Simulation summary

At the HSE06 level, the (110) Zr3AuC surface [Cmcm] (12.9-Å-thick slab) shows a work function of 3.07 eV.